BEEF-vdW + harmonic transition-state theory on rescaled rev-vdW-DF2 geometries and vibrations gives outward diffusion of C at the Pd(111) surface (1.7 C atoms/nm², from its most stable site 2.15 to 4.3 Å deep to that up to 2.15 Å deep) a log10 of the rate coefficient in 1/s at 200 °C of -0.8, a log10 of the rate coefficient in 1/s at 300 °C of 1.6 and a log10 of the rate coefficient in 1/s at 400 °C of 3.3.
LDA predicts that polar orthorhombic (Pca21) Hf0.5Zr0.5O2 with Ge on 9.38% of the cation sites (stress-free, one quasi-random Zr15Hf14Ge3O64 cell, uniform polarization reversal with oxygen crossing the cation planes, through Pbcm) (remark: the same calculation in r2SCAN+rVV10 missed its lab check; real films switch at far lower fields) has an intrinsic coercive field for forward switching, from the steepest slope of the energy path of 18.9 MV/cm and an intrinsic coercive field from max. dE/dP along the path, backward switching of 19.2 MV/cm.
optB88-vdW//rev-vdW-DF2 gives the elementary step Si3H8(ads) + Cl(ads) → SiH3SiH2SiH2(ads) + HCl(ads) on tetragonal WSi2(112) with Si termination (remark: not checked against measurements) a reaction energy for separately adsorbed reactants and products of 0.64 eV.
harmonic transition-state theory on r²SCAN+rVV10//rev-vdW-DF2 gives the dissociation of HCO* into CO* and H* on Si-terminated hexagonal MoSi2(10-11) (remark: the same calculation in rev-vdW-DF2 missed its lab check on barriers; the saddle has no imaginary mode on a rigid slab; a much lower path may exist; the saddle is mainly another motion than the bond's breaking) a log10 kf(200 °C) in s⁻¹ of 0.2, a log10 kf(300 °C) in s⁻¹ of 2.6, a log10 kf(400 °C) in s⁻¹ of 4.3 and a lg(k_rev/s⁻¹) at 300 °C, site-normalised, unit coverages of 0.0.
r²SCAN gives AlN in the NaCl (B1) structure containing 8.33% dysprosium on the metal sites (stress-free, one quasi-random Al44Dy4N48 cell) (remark: not checked against measurements) an a-axis length of 4.142 Å.
LAK on r²SCAN geometries gives the O atom (of those within 4 Å) whose 1s level changes most at an O vacancy holding two H (charge 0) in amorphous InGaZnO4 (cooled at 270 K/ps) (remark: such values missed their lab check; a learned potential made the glass; some sites include a lasting rearrangement of the glass) a mean abs(C_Q) of ¹⁷O over 8 sites of 3.51 MHz, an unsigned ¹⁷O QCC (C_Q), min. over 8 sites of 0.74 MHz, a maximum magnitude of the ¹⁷O quadrupolar coupling constant C_Q over 8 sites of 6.33 MHz and a ¹⁷O NQCC (C_Q) magnitude scatter (1σ, N = 8 sites) of 2.05 MHz.
ωB97M-V//ωB97X-D3(BJ) gives the gas-phase dissociation AlH2(NHtBu) → AlH(NHtBu) + H (remark: not checked against measurements) a bond dissociation energy (BDE) at 0 K of 3.72 eV.
RPBE//rev-vdW-DF2 predicts that the decomposition Al(CH3)F2* → Al(CH3)F* + F* over Al-terminated γ-TiAl(110) (remark: this method puts whole depositions too far uphill) has a reaction energy for separately adsorbed reactants and products of 0.45 eV.
HSE06 + Boltzmann transport with a constant mean free path predicts that LaPt5 (space group P6/mmm) (r2SCAN structure) (remark: not checked against measurements) has a relative resistivity change in a transverse magnetic field (orbital effect, averaged over three axes, B times mean free path of 100 T nm) of 3.5 %, a relative resistivity change in a transverse magnetic field (orbital effect, averaged over three axes, B times mean free path of 1000 T nm) of 69 %, a longitudinal Lorentz-force magnetoresistance Δρ/ρ0 (three-axis mean, B × mean free path = 100 T nm) of 1.9 % and a longitudinal Lorentz-force magnetoresistance Δρ/ρ0 (three-axis mean, B × mean free path = 1000 T nm) of 24 %.
GGA-PBEsol gives polar orthorhombic (Pca21) ZrO2 ((111) film at +1% biaxial strain, uniform polarization reversal with oxygen crossing the cation planes, through Pbcm) (remark: the same calculation in r2SCAN+rVV10 missed its lab check; real films switch at far lower fields) an intrinsic coercive field for forward switching, from the steepest slope of the energy path of 14.8 MV/cm and an intrinsic coercive field from max. dE/dP along the path, backward switching of 14.8 MV/cm.
HISS + transition-state theory with a kT/h prefactor gives an O vacancy near the interfaces of HfO2 over SiO2 on Si(001) (1.1 Å into the amorphous HfO2 from interface 2, the first interface of SiO2 with HfO2, total charge +1, reaction: H in the O vacancy → the vacancy + H on a nearby anion) (remark: one path at one site in one model; not checked against measurements) a base-10 logarithm of the zero-point-corrected forward rate in s⁻¹ at 125 °C of -29.1 and a base-10 logarithm of the zero-point-corrected forward rate in s⁻¹ at 400 °C of -11.7.
ωB97X-D3(BJ) predicts that gaseous GaBr3(NHMe2)⁻ (doublet, anion of: tribromo(dimethylamine)gallium) has a ZPVE of 2.678 eV.
BEEF-vdW on rescaled rev-vdW-DF2 geometries gives Ge-doped W(110) (one substitutional Ge in the topmost layer) (remark: the same calculation in rev-vdW-DF2 missed its lab check on pure metals) a substitution energy of Ge for W relative to bulk Ge and bulk W of -1.10 eV and a segregation energy E_seg with respect to the same type of site at a depth of 4.4 Å (negative if this site is favoured) of -2.32 eV.
rev-vdW-DF2 gives the reaction CO* → C* + O* on Si-terminated PtSi(011) (axes b < a < c) (remark: not checked against measurements; the surface itself rearranges) a reaction energy for separately adsorbed reactants and products of 0.87 eV.
RPBE on rescaled rev-vdW-DF2 geometries gives Zn-doped stepped Mo(321) (one substitutional dopant in the top plane) (remark: the same calculation in rev-vdW-DF2 missed its lab check on pure metals) a substitution energy of Zn for Mo relative to bulk Zn and bulk Mo of -0.82 eV and a segregation energy E_seg with respect to the same type of site at a depth of 4.0 Å (negative if this site is favoured) of -1.39 eV.
r²SCAN predicts that NiSi (space group Pnma) (MnP-type structure, axes b < a < c, in shear on (101) along [010], other stresses relaxed) (remark: past the peak, where the crystal may have given way) has a relative volume change at 11.8% shear strain of 1.6 %.